First-principles data

When Ni2FeSbO6 [R3, No. 146] is calculated with r2SCAN+U, the calculated least direct gap is 2.55 eV.

We ran DFT-r2SCAN on LiMnNiSi [P4/nmm, No. 129] and found that its energy of formation is -0.35 eV/atom.

When Tl2AgCuF6 [Fm-3m, No. 225] is calculated with DFT-r2SCAN, the volume is 15.2 Å³/atom.

When thortveitite-type Mn2P2O7 [C2/m] is calculated with r2SCAN+rVV10, the density is 3.78 g/cm³ and the cohesive energy is 5.47 eV/atom. When Mn2P2O7 (C2/m) is measured, the density is 3.707 g/cm³.

When Li2UO4 [Pbam, No. 55] (ion: Li, by: vacancy, directions: 1) is calculated with r2SCAN (on a learned potential's structures, which DFT didn't relax again where its forces were small, with any size correction from that potential's own relaxations), the migration barrier for Li by vacancies is 0.14 eV.

We ran r2SCAN+rVV10 on SrCa2Br6 [Pbcn, No. 60] and found that its density is 3.70 g/cm³, its energy above competing phases is 16 meV/atom and its cohesive energy is 4.01 eV/atom.

We ran r2SCAN+U on CrVO4 [Pnma, No. 62] and found that its largest atomic moment is 2.37 μB, its magnetisation is 0.00 T and its lead of parallel spins over the best other order is -2 meV per magnetic atom. Experimentally, CrVO4 (Cmcm) has an ordered moment of 2.1 μB (for Cr, 4.2 K).

When MnCr2O8 [P-3, No. 147] is calculated with r2SCAN+rVV10, the volume is 12.9 Å³/atom.